Relaxed structures from a DFT study of these cases:
- MoCl5 adsorbed on α-cristobalite SiO2(101) with 4.9 Cl per nm²
- the reaction MoCl5 → MoCl4(Cl)* + Cl* (in which the surface's Si-Cl bond parts, with what it took from the surface in brackets) on α-cristobalite SiO2(101) with 4.9 Cl per nm²
- the reaction MoCl5 → MoCl4* + Cl* (opening one of the surface's Si-O bonds) on α-cristobalite SiO2(101) with 4.9 Cl per nm²

They can include metastable forms and reference structures, such as a clean host or a free molecule. Learned potentials proposed many of the starting structures, and made any amorphous part.

A slab (Cl13H8MoO56Si32, net moment 1 μB), relaxed in r2SCAN+rVV10 with the first 40 atoms held:
110
Lattice="12.8567 0 0 -2.0524 12.6918 0 0 0 27.5" pbc="T T F"
H 7.08 2.814 6
H 3.353 5.987 6
H -0.375 9.16 6
H 8.755 12.333 6
H 1.73 0.184 6.474
H 10.859 3.357 6.474
H 7.132 6.53 6.474
H 3.405 9.703 6.474
O 5.86 1.102 7.332
O 2.133 4.275 7.332
O 11.262 7.448 7.332
O 7.535 10.621 7.332
Si 6.589 2.542 7.355
Si 2.862 5.715 7.355
Si -0.866 8.888 7.355
Si 8.264 12.061 7.355
Si 2.254 0.294 7.843
O 9.266 0.518 7.774
Si 11.383 3.467 7.843
O 5.539 3.691 7.774
Si 7.656 6.64 7.843
O 1.812 6.864 7.774
Si 3.929 9.813 7.843
O 10.942 10.037 7.774
O 0 2.816 7.898
O 9.129 5.989 7.898
O 5.402 9.162 7.898
O 1.675 12.335 7.898
Si 5.232 0.017 8.345
O 2.383 1.84 8.29
Si 1.505 3.19 8.345
O 11.512 5.013 8.29
Si 10.634 6.363 8.345
O 7.785 8.186 8.29
Si 6.907 9.536 8.345
O 4.058 11.358 8.29
O 7.806 2.577 8.414
O 4.078 5.75 8.414
O 0.351 8.923 8.414
O 9.48 12.096 8.414
Si 9.104 1.718 8.844
Si 5.376 4.892 8.843
Si 1.648 8.064 8.842
Si 10.779 11.238 8.844
O 10.407 2.675 8.866
O 6.679 5.847 8.866
O 2.952 9.019 8.865
O -0.775 12.194 8.865
O 5.261 0.651 9.831
O 1.539 3.834 9.829
O 10.662 6.985 9.837
O 6.941 10.159 9.838
O 8.916 1.11 10.326
O 5.176 4.285 10.322
O 1.446 7.453 10.319
O 10.583 10.645 10.33
Si 4.759 0.381 11.34
O 0.304 2.107 11.316
Si 1.033 3.552 11.334
O 9.428 5.297 11.403
Si 10.165 6.731 11.351
O 5.71 8.462 11.39
Si 6.441 9.901 11.35
O 1.986 11.629 11.365
O 11.038 0.615 11.835
Si 9.561 1.272 11.799
O 3.711 1.525 11.78
O 7.308 3.78 11.802
Si 5.834 4.439 11.789
O -0.016 4.69 11.794
O 3.587 6.951 11.789
Si 2.111 7.607 11.783
O 9.127 7.891 11.773
O -0.141 10.138 11.812
Si -1.616 10.795 11.801
O 5.396 11.055 11.775
O 9.711 2.828 12.197
O 5.985 5.995 12.197
O 2.258 9.163 12.185
O -1.471 12.351 12.217
Si 12.538 0.988 12.293
Si 8.791 4.143 12.329
Si 5.069 7.313 12.317
Si 1.353 10.489 12.312
O 6.008 0.451 12.358
O 2.272 3.598 12.368
O 11.421 6.793 12.363
O 7.684 9.966 12.378
O 8.599 0.51 12.839
Si 3.561 2.745 12.832
O 4.876 3.676 12.833
Si -0.161 5.923 12.834
O 1.165 6.838 12.832
Si 8.969 9.102 12.837
O 10.287 10.026 12.842
Si 5.231 12.274 12.825
Cl 12.557 1.74 14.179
Cl 4.993 7.921 14.245
Cl 1.327 11.112 14.232
Cl 8.722 4.731 14.262
Cl 3.3 2.065 14.71
Cl -0.44 5.27 14.72
Cl 8.703 8.378 14.698
Cl 4.923 11.58 14.692
Cl 8.246 12.012 15.464
Cl -1.692 11.145 16.016
Mo 9.751 12.593 17.07
Cl 10.669 1.886 17.17
Cl 0.811 1.133 17.52
Cl 9.185 11.554 18.907

A slab (Cl13H8MoO56Si32, net moment 1 μB), relaxed in r2SCAN+rVV10 with the first 40 atoms held:
110
Lattice="12.8567 0 0 -2.0524 12.6918 0 0 0 27.5" pbc="T T F"
H 7.08 2.814 6
H 3.353 5.987 6
H -0.375 9.16 6
H 8.755 12.333 6
H 1.73 0.184 6.474
H 10.859 3.357 6.474
H 7.132 6.53 6.474
H 3.405 9.703 6.474
O 5.86 1.102 7.332
O 2.133 4.275 7.332
O 11.262 7.448 7.332
O 7.535 10.621 7.332
Si 6.589 2.542 7.355
Si 2.862 5.715 7.355
Si -0.866 8.888 7.355
Si 8.264 12.061 7.355
Si 2.254 0.294 7.843
O 9.266 0.518 7.774
Si 11.383 3.467 7.843
O 5.539 3.691 7.774
Si 7.656 6.64 7.843
O 1.812 6.864 7.774
Si 3.929 9.813 7.843
O 10.942 10.037 7.774
O 0 2.816 7.898
O 9.129 5.989 7.898
O 5.402 9.162 7.898
O 1.675 12.335 7.898
Si 5.232 0.017 8.345
O 2.383 1.84 8.29
Si 1.505 3.19 8.345
O 11.512 5.013 8.29
Si 10.634 6.363 8.345
O 7.785 8.186 8.29
Si 6.907 9.536 8.345
O 4.058 11.358 8.29
O 7.806 2.577 8.414
O 4.078 5.75 8.414
O 0.351 8.923 8.414
O 9.48 12.096 8.414
Si 9.105 1.718 8.846
Si 5.375 4.892 8.841
Si 1.648 8.064 8.842
Si 10.778 11.238 8.845
O 10.407 2.675 8.866
O 6.68 5.847 8.866
O 2.952 9.02 8.866
O -0.774 12.192 8.866
O 5.257 0.641 9.836
O 1.541 3.834 9.83
O 10.674 6.988 9.833
O 6.939 10.159 9.839
O 8.921 1.116 10.33
O 5.169 4.285 10.319
O 1.446 7.458 10.322
O 10.571 10.644 10.329
Si 4.76 0.373 11.347
O 0.318 2.089 11.303
Si 1.034 3.539 11.334
Si 10.166 6.722 11.339
O 9.43 5.286 11.374
O 5.703 8.46 11.382
Si 6.442 9.895 11.351
O 1.986 11.622 11.388
O 11.042 0.626 11.845
Si 9.565 1.275 11.806
O 3.713 1.519 11.785
O 7.304 3.779 11.789
Si 5.831 4.44 11.784
O -0.02 4.671 11.798
O 3.582 6.952 11.797
Si 2.105 7.605 11.789
O 9.124 7.878 11.754
O -0.15 10.132 11.794
Si -1.627 10.787 11.799
O 5.401 11.049 11.785
O 9.705 2.831 12.213
O 5.982 5.995 12.193
O 2.243 9.158 12.209
O -1.481 12.339 12.226
Si 12.545 0.99 12.303
Si 8.786 4.148 12.313
Si 5.067 7.314 12.317
Si 1.335 10.482 12.321
O 6.01 0.445 12.363
O 2.273 3.592 12.369
O 11.414 6.776 12.362
O 7.686 9.945 12.378
O 8.599 0.512 12.841
Si 3.564 2.743 12.832
O 4.877 3.676 12.83
Si -0.167 5.908 12.833
O 1.158 6.823 12.829
Si 8.969 9.077 12.83
O 10.288 10.002 12.841
Si 5.236 12.271 12.831
Cl -0.259 1.756 14.175
Cl 8.702 4.78 14.233
Cl 5.003 7.926 14.243
Cl 1.259 11.1 14.245
Cl 3.327 2.07 14.718
Cl -0.451 5.27 14.724
Cl 8.711 8.317 14.677
Cl 4.93 11.588 14.704
Cl 8.555 11.781 15.176
Cl 9.224 1.816 16.058
Mo 10.247 0.176 17.18
Cl 12.428 0.287 17.581
Cl 6.943 11.134 17.837
Cl 9.749 1.251 19.156

A slab (Cl13H8MoO56Si32, net moment 1 μB), relaxed in r2SCAN+rVV10 with the first 40 atoms held:
110
Lattice="12.8567 0 0 -2.0524 12.6918 0 0 0 27.5" pbc="T T F"
H 7.08 2.814 6
H 3.353 5.987 6
H -0.375 9.16 6
H 8.755 12.333 6
H 1.73 0.184 6.474
H 10.859 3.357 6.474
H 7.132 6.53 6.474
H 3.405 9.703 6.474
O 5.86 1.102 7.332
O 2.133 4.275 7.332
O 11.262 7.448 7.332
O 7.535 10.621 7.332
Si 6.589 2.542 7.355
Si 2.862 5.715 7.355
Si -0.866 8.888 7.355
Si 8.264 12.061 7.355
Si 2.254 0.294 7.843
O 9.266 0.518 7.774
Si 11.383 3.467 7.843
O 5.539 3.691 7.774
Si 7.656 6.64 7.843
O 1.812 6.864 7.774
Si 3.929 9.813 7.843
O 10.942 10.037 7.774
O 0 2.816 7.898
O 9.129 5.989 7.898
O 5.402 9.162 7.898
O 1.675 12.335 7.898
Si 5.232 0.017 8.345
O 2.383 1.84 8.29
Si 1.505 3.19 8.345
O 11.512 5.013 8.29
Si 10.634 6.363 8.345
O 7.785 8.186 8.29
Si 6.907 9.536 8.345
O 4.058 11.358 8.29
O 7.806 2.577 8.414
O 4.078 5.75 8.414
O 0.351 8.923 8.414
O 9.48 12.096 8.414
Si 9.104 1.72 8.844
Si 5.377 4.891 8.846
Si 1.649 8.065 8.842
Si 10.778 11.237 8.842
O 10.408 2.674 8.866
O 6.679 5.848 8.865
O 2.953 9.02 8.865
O -0.775 12.193 8.865
O 5.262 0.643 9.837
O 1.53 3.826 9.83
O 10.661 7 9.833
O 6.944 10.157 9.835
O 8.907 1.128 10.33
O 5.19 4.283 10.329
O 1.447 7.461 10.322
O 10.58 10.63 10.322
Si 4.752 0.387 11.347
Si 1.029 3.566 11.34
O 9.427 5.286 11.345
Si 10.156 6.728 11.342
Si 6.436 9.9 11.342
O 0.305 2.125 11.378
O 5.698 8.466 11.394
O 1.961 11.645 11.381
O 5.389 11.06 11.743
O 11.037 0.625 11.814
Si 9.562 1.283 11.801
O 3.718 1.548 11.776
O 7.309 3.791 11.848
Si 5.834 4.445 11.804
O -0.016 4.716 11.773
O 3.576 6.959 11.804
Si 2.104 7.623 11.789
O 9.113 7.877 11.792
O -0.149 10.129 11.813
Si -1.621 10.791 11.79
O 9.705 2.834 12.224
O 5.978 6.003 12.202
O 2.257 9.179 12.19
O -1.472 12.349 12.187
Si 12.529 0.98 12.319
Si 8.805 4.166 12.326
Si 5.061 7.318 12.327
Si 1.339 10.496 12.323
O 5.997 0.436 12.376
O 2.282 3.641 12.352
O 11.399 6.786 12.371
O 7.679 9.97 12.368
O 8.604 0.5 12.831
Si 3.549 2.764 12.831
O 4.87 3.687 12.848
Si -0.168 5.932 12.83
O 1.144 6.866 12.836
Si 8.961 9.106 12.836
O 10.279 10.031 12.836
Si 5.238 12.268 12.804
Cl 12.495 1.596 14.242
Cl 8.818 4.88 14.217
Cl 1.297 11.112 14.248
Cl 4.994 7.919 14.256
Cl 3.218 2.076 14.691
Cl -0.418 5.243 14.707
Cl 8.683 8.454 14.722
Cl 4.993 11.495 14.663
Cl 6.683 2.321 15.24
Cl 9.483 1.222 16.003
Mo 7.473 1.232 17.081
Cl 5.339 0.449 17.334
Cl 6.085 11.948 18.006
Cl 7.694 2.75 18.636

A slab (Cl13H8MoO56Si32, net moment 1 μB), relaxed in r2SCAN+rVV10 with the first 40 atoms held:
110
Lattice="12.8567 0 0 -2.0524 12.6918 0 0 0 27.5" pbc="T T F"
H 7.08 2.814 6
H 3.353 5.987 6
H -0.375 9.16 6
H 8.755 12.333 6
H 1.73 0.184 6.474
H 10.859 3.357 6.474
H 7.132 6.53 6.474
H 3.405 9.703 6.474
O 5.86 1.102 7.332
O 2.133 4.275 7.332
O 11.262 7.448 7.332
O 7.535 10.621 7.332
Si 6.589 2.542 7.355
Si 2.862 5.715 7.355
Si -0.866 8.888 7.355
Si 8.264 12.061 7.355
Si 2.254 0.294 7.843
O 9.266 0.518 7.774
Si 11.383 3.467 7.843
O 5.539 3.691 7.774
Si 7.656 6.64 7.843
O 1.812 6.864 7.774
Si 3.929 9.813 7.843
O 10.942 10.037 7.774
O 0 2.816 7.898
O 9.129 5.989 7.898
O 5.402 9.162 7.898
O 1.675 12.335 7.898
Si 5.232 0.017 8.345
O 2.383 1.84 8.29
Si 1.505 3.19 8.345
O 11.512 5.013 8.29
Si 10.634 6.363 8.345
O 7.785 8.186 8.29
Si 6.907 9.536 8.345
O 4.058 11.358 8.29
O 7.806 2.577 8.414
O 4.078 5.75 8.414
O 0.351 8.923 8.414
O 9.48 12.096 8.414
Si 9.103 1.718 8.843
Si 5.376 4.892 8.844
Si 1.649 8.064 8.845
Si 10.777 11.238 8.842
O 10.407 2.674 8.866
O 6.68 5.846 8.866
O 2.952 9.02 8.865
O -0.775 12.193 8.866
O 5.272 0.64 9.834
O 1.535 3.812 9.84
O 10.66 6.988 9.836
O 6.944 10.185 9.828
O 8.901 1.111 10.322
O 5.171 4.301 10.33
O 1.462 7.459 10.328
O 10.573 10.63 10.32
Si 4.765 0.371 11.341
Si 10.168 6.717 11.348
O 5.722 8.431 11.286
Si 6.437 9.884 11.329
O 0.311 2.113 11.392
Si 1.045 3.55 11.355
O 9.455 5.27 11.388
O 1.973 11.63 11.375
O 11.041 0.606 11.79
Si 9.561 1.254 11.789
O 3.723 1.528 11.757
O 7.314 3.79 11.786
Si 5.835 4.438 11.798
O 0.005 4.703 11.795
O 3.584 6.965 11.836
Si 2.106 7.621 11.803
O 9.116 7.858 11.788
O -0.15 10.121 11.793
Si -1.624 10.782 11.787
O 5.379 11.009 11.8
O 9.699 2.806 12.213
O 5.972 5.991 12.229
O 2.254 9.176 12.205
O -1.473 12.336 12.197
Si 12.524 0.965 12.319
Si 8.797 4.135 12.322
Si 5.087 7.331 12.278
Si 1.332 10.491 12.317
O 6.015 0.426 12.361
O 2.296 3.606 12.376
O 11.42 6.793 12.362
O 7.672 9.929 12.367
O 8.617 0.467 12.827
Si 3.575 2.731 12.828
O 4.9 3.646 12.839
Si -0.163 5.927 12.84
O 1.149 6.859 12.844
Si 8.964 9.082 12.835
O 10.276 10.017 12.831
Si 5.236 12.247 12.835
Cl 5.137 8.145 14.142
Cl 12.449 1.573 14.246
Cl 8.713 4.755 14.244
Cl 1.254 11.114 14.236
Cl 3.306 1.983 14.68
Cl -0.472 5.251 14.712
Cl 8.711 8.41 14.718
Cl 4.952 11.61 14.725
Cl 3.133 5.421 15.171
Cl 2.256 8.203 16.217
Cl 5.877 5.69 16.612
Mo 3.857 6.72 16.897
Cl 5.05 8.551 17.555
Cl 3.036 5.832 18.716

A slab (Cl13H8MoO56Si32, net moment 1 μB), relaxed in r2SCAN+rVV10 with the first 40 atoms held:
110
Lattice="12.8567 0 0 -2.0524 12.6918 0 0 0 27.5" pbc="T T F"
H 7.08 2.814 6
H 3.353 5.987 6
H -0.375 9.16 6
H 8.755 12.333 6
H 1.73 0.184 6.474
H 10.859 3.357 6.474
H 7.132 6.53 6.474
H 3.405 9.703 6.474
O 5.86 1.102 7.332
O 2.133 4.275 7.332
O 11.262 7.448 7.332
O 7.535 10.621 7.332
Si 6.589 2.542 7.355
Si 2.862 5.715 7.355
Si -0.866 8.888 7.355
Si 8.264 12.061 7.355
Si 2.254 0.294 7.843
O 9.266 0.518 7.774
Si 11.383 3.467 7.843
O 5.539 3.691 7.774
Si 7.656 6.64 7.843
O 1.812 6.864 7.774
Si 3.929 9.813 7.843
O 10.942 10.037 7.774
O 0 2.816 7.898
O 9.129 5.989 7.898
O 5.402 9.162 7.898
O 1.675 12.335 7.898
Si 5.232 0.017 8.345
O 2.383 1.84 8.29
Si 1.505 3.19 8.345
O 11.512 5.013 8.29
Si 10.634 6.363 8.345
O 7.785 8.186 8.29
Si 6.907 9.536 8.345
O 4.058 11.358 8.29
O 7.806 2.577 8.414
O 4.078 5.75 8.414
O 0.351 8.923 8.414
O 9.48 12.096 8.414
Si 9.104 1.718 8.845
Si 5.375 4.892 8.842
Si 1.649 8.064 8.842
Si 10.778 11.238 8.844
O 10.408 2.674 8.866
O 6.679 5.847 8.866
O 2.952 9.02 8.866
O -0.774 12.193 8.866
O 5.261 0.642 9.836
O 1.541 3.838 9.828
O 10.671 6.988 9.834
O 6.937 10.156 9.84
O 8.915 1.113 10.327
O 5.171 4.283 10.32
O 1.445 7.454 10.319
O 10.575 10.649 10.331
Si 4.766 0.365 11.346
O 0.323 2.077 11.282
Si 1.036 3.532 11.329
Si 10.166 6.711 11.34
O 9.431 5.274 11.364
O 5.713 8.453 11.39
Si 6.447 9.89 11.355
O 1.998 11.61 11.374
O 11.036 0.617 11.833
Si 9.558 1.272 11.802
O 3.713 1.505 11.788
O 7.304 3.771 11.793
Si 5.83 4.431 11.787
O -0.023 4.654 11.805
O 3.585 6.946 11.789
Si 2.107 7.596 11.786
O 9.119 7.86 11.766
O -0.141 10.134 11.791
Si -1.62 10.779 11.801
O 5.407 11.042 11.796
O 9.708 2.826 12.208
O 5.98 5.985 12.2
O 2.246 9.148 12.208
O -1.488 12.331 12.242
Si 12.54 0.982 12.276
Si 8.788 4.142 12.313
Si 5.068 7.306 12.318
Si 1.347 10.478 12.317
O 6.013 0.436 12.366
O 2.272 3.578 12.365
O 11.415 6.763 12.36
O 7.698 9.946 12.374
O 8.601 0.509 12.841
Si 3.562 2.729 12.835
O 4.875 3.662 12.83
Si -0.166 5.896 12.836
O 1.161 6.81 12.824
Si 8.975 9.069 12.831
O 10.302 9.98 12.836
Si 5.239 12.266 12.841
Cl -0.272 1.812 14.135
Cl 8.715 4.778 14.229
Cl 4.991 7.918 14.244
Cl 1.282 11.105 14.236
Cl 3.304 2.06 14.718
Cl -0.446 5.267 14.73
Cl 8.704 8.335 14.688
Cl 4.94 11.592 14.715
Cl 8.535 11.787 15.176
Cl 9.8 1.895 16.269
Cl -1.509 12.022 16.501
Mo 11.407 0.386 16.87
Cl -0.209 2.187 17.525
Cl 8.602 12.183 18.716

A slab (Cl13H8MoO56Si32, net moment 1 μB), relaxed in r2SCAN+rVV10 with the first 40 atoms held:
110
Lattice="12.8567 0 0 -2.0524 12.6918 0 0 0 27.5" pbc="T T F"
H 7.08 2.814 6
H 3.353 5.987 6
H -0.375 9.16 6
H 8.755 12.333 6
H 1.73 0.184 6.474
H 10.859 3.357 6.474
H 7.132 6.53 6.474
H 3.405 9.703 6.474
O 5.86 1.102 7.332
O 2.133 4.275 7.332
O 11.262 7.448 7.332
O 7.535 10.621 7.332
Si 6.589 2.542 7.355
Si 2.862 5.715 7.355
Si -0.866 8.888 7.355
Si 8.264 12.061 7.355
Si 2.254 0.294 7.843
O 9.266 0.518 7.774
Si 11.383 3.467 7.843
O 5.539 3.691 7.774
Si 7.656 6.64 7.843
O 1.812 6.864 7.774
Si 3.929 9.813 7.843
O 10.942 10.037 7.774
O 0 2.816 7.898
O 9.129 5.989 7.898
O 5.402 9.162 7.898
O 1.675 12.335 7.898
Si 5.232 0.017 8.345
O 2.383 1.84 8.29
Si 1.505 3.19 8.345
O 11.512 5.013 8.29
Si 10.634 6.363 8.345
O 7.785 8.186 8.29
Si 6.907 9.536 8.345
O 4.058 11.358 8.29
O 7.806 2.577 8.414
O 4.078 5.75 8.414
O 0.351 8.923 8.414
O 9.48 12.096 8.414
Si 9.104 1.72 8.844
Si 5.376 4.891 8.846
Si 1.648 8.065 8.842
Si 10.778 11.237 8.842
O 10.408 2.674 8.866
O 6.679 5.848 8.865
O 2.952 9.02 8.865
O -0.775 12.193 8.865
O 5.264 0.641 9.838
O 1.53 3.827 9.83
O 10.663 7.001 9.833
O 6.944 10.158 9.835
O 8.908 1.128 10.331
O 5.189 4.282 10.328
O 1.445 7.46 10.321
O 10.579 10.629 10.322
Si 4.756 0.386 11.349
Si 1.032 3.565 11.34
O 9.429 5.283 11.338
Si 10.157 6.726 11.341
Si 6.437 9.899 11.343
O 0.31 2.121 11.377
O 5.699 8.466 11.391
O 1.965 11.643 11.383
O 11.04 0.626 11.811
Si 9.564 1.282 11.801
O 3.723 1.546 11.779
O 7.31 3.79 11.844
Si 5.835 4.445 11.802
O -0.015 4.711 11.777
O 3.576 6.956 11.8
Si 2.104 7.62 11.788
O 9.114 7.874 11.792
O -0.147 10.127 11.81
Si -1.62 10.789 11.789
O 5.391 11.058 11.75
O 9.706 2.834 12.223
O 5.98 6.003 12.196
O 2.258 9.176 12.19
O -1.471 12.347 12.188
Si 12.532 0.979 12.318
Si 8.806 4.166 12.322
Si 5.061 7.317 12.322
Si 1.34 10.493 12.322
O 6.001 0.434 12.379
O 2.286 3.641 12.351
O 11.399 6.782 12.371
O 7.681 9.967 12.368
O 8.609 0.498 12.833
Si 3.552 2.765 12.831
O 4.873 3.688 12.848
Si -0.167 5.929 12.831
O 1.145 6.863 12.835
Si 8.963 9.103 12.835
O 10.282 10.027 12.835
Si 5.242 12.268 12.81
Cl 12.495 1.596 14.24
Cl 8.819 4.887 14.21
Cl 1.295 11.107 14.248
Cl 4.991 7.916 14.252
Cl 3.22 2.079 14.693
Cl -0.415 5.244 14.71
Cl 8.686 8.451 14.721
Cl 5 11.499 14.672
Cl 6.692 2.315 15.224
Cl 9.501 1.267 16.019
Mo 7.488 1.285 17.095
Cl 5.359 0.497 17.367
Cl 6.111 12.02 18.049
Cl 7.697 2.84 18.615

A slab (Cl13H8MoO56Si32, net moment 1 μB), relaxed in r2SCAN+rVV10 with the first 40 atoms held:
110
Lattice="12.8567 0 0 -2.0524 12.6918 0 0 0 27.5" pbc="T T F"
H 7.08 2.814 6
H 3.353 5.987 6
H -0.375 9.16 6
H 8.755 12.333 6
H 1.73 0.184 6.474
H 10.859 3.357 6.474
H 7.132 6.53 6.474
H 3.405 9.703 6.474
O 5.86 1.102 7.332
O 2.133 4.275 7.332
O 11.262 7.448 7.332
O 7.535 10.621 7.332
Si 6.589 2.542 7.355
Si 2.862 5.715 7.355
Si -0.866 8.888 7.355
Si 8.264 12.061 7.355
Si 2.254 0.294 7.843
O 9.266 0.518 7.774
Si 11.383 3.467 7.843
O 5.539 3.691 7.774
Si 7.656 6.64 7.843
O 1.812 6.864 7.774
Si 3.929 9.813 7.843
O 10.942 10.037 7.774
O 0 2.816 7.898
O 9.129 5.989 7.898
O 5.402 9.162 7.898
O 1.675 12.335 7.898
Si 5.232 0.017 8.345
O 2.383 1.84 8.29
Si 1.505 3.19 8.345
O 11.512 5.013 8.29
Si 10.634 6.363 8.345
O 7.785 8.186 8.29
Si 6.907 9.536 8.345
O 4.058 11.358 8.29
O 7.806 2.577 8.414
O 4.078 5.75 8.414
O 0.351 8.923 8.414
O 9.48 12.096 8.414
Si 9.104 1.718 8.844
Si 5.376 4.892 8.843
Si 1.648 8.064 8.842
Si 10.779 11.238 8.844
O 10.407 2.675 8.866
O 6.679 5.847 8.866
O 2.952 9.019 8.865
O -0.775 12.194 8.865
O 5.261 0.651 9.831
O 1.539 3.834 9.83
O 10.662 6.985 9.837
O 6.941 10.159 9.838
O 8.915 1.11 10.326
O 5.176 4.285 10.322
O 1.445 7.453 10.319
O 10.583 10.645 10.331
Si 4.758 0.381 11.34
O 0.303 2.108 11.316
Si 1.032 3.552 11.334
O 9.427 5.297 11.404
Si 10.164 6.732 11.351
O 5.709 8.463 11.39
Si 6.44 9.901 11.35
O 1.984 11.63 11.365
O 11.037 0.615 11.836
Si 9.561 1.272 11.799
O 3.711 1.526 11.779
O 7.308 3.78 11.803
Si 5.834 4.44 11.79
O -0.016 4.691 11.793
O 3.586 6.951 11.789
Si 2.111 7.608 11.783
O 9.127 7.892 11.773
O -0.142 10.138 11.813
Si -1.617 10.795 11.801
O 5.396 11.056 11.774
O 9.711 2.829 12.196
O 5.985 5.996 12.196
O 2.258 9.164 12.184
O -1.471 12.352 12.217
Si 12.537 0.989 12.293
Si 8.791 4.144 12.33
Si 5.069 7.313 12.318
Si 1.353 10.489 12.312
O 6.007 0.451 12.359
O 2.271 3.599 12.368
O 11.42 6.794 12.364
O 7.683 9.966 12.379
O 8.598 0.511 12.84
Si 3.56 2.746 12.832
O 4.875 3.677 12.833
Si -0.162 5.924 12.834
O 1.164 6.839 12.832
Si 8.969 9.102 12.837
O 10.286 10.027 12.842
Si 5.23 12.274 12.825
Cl 12.557 1.741 14.179
Cl 4.993 7.921 14.245
Cl 1.328 11.112 14.233
Cl 8.722 4.731 14.262
Cl 3.3 2.064 14.71
Cl -0.44 5.27 14.72
Cl 8.703 8.378 14.698
Cl 4.924 11.58 14.692
Cl 8.244 12.014 15.467
Cl -1.691 11.155 16.016
Mo 9.751 12.601 17.07
Cl 10.667 1.893 17.167
Cl 0.809 1.144 17.521
Cl 9.187 11.563 18.909
